Within PBE+D3(BJ), an ultrathin sheet of PtSnS4 (space group P2/m) (2 layers) is found to have an electron affinity χ of 4.83 eV.